First-principles data

DFT (r2SCAN) run on Ti3CoBi [P2_1/m, #11] finished: density ρ = 7.501 g/cc, avg. NN distance r_NN = 2.442 Å, unit-cell parameter a = 7.235 Å, unit cell dimension b = 3.781 Å, lattice constant c = 7.320 Å, β (conventional cell) = 114.5 °
optB88-vdW run on Ta6W [R-3, #148] finished: density of states N(E) averaged over approximately E_F ± 0.2 eV = 1.141 states/eV per atom
DFT (r2SCAN) run on Sc4MnRu [Pmmn], on the lattice of Ti4MnRu finished: net spin moment = 0.43 μ_B/atom
DFT-PBEsol run on YAl3N4 [R3m, #160] (remark: doubtful: the cell is unstable against strain in DFT) finished: C11 = 240.9 GPa, C12 = 148.4 GPa, C13 = 79.43 GPa, C33 = 387.5 GPa, C44 = -221.2 GPa
PET-OMat-S (machine-learned potential) run on CuSbAs [P2_13, #198], pressurized to 1 GPa finished: volume = 19.9 Å^3/atom
DFT-PBEsol run on Ge7S5SeTe [R3m, #160] (remark: doubtful: it relaxed to a cell whose proportions differ from the given one's by over 8%) finished: formation enthalpy = -0.23 eV atom⁻¹
hybrid DFT (HSE06) run on VBr3, 2D form, constrained to the VCl3 lattice finished: ionization energy = 7.03 eV
WC run on Fe5Al3 [Cmmm], +0.75% uniaxial strain along [001] finished: net spin moment = 0.41 μ_B/atom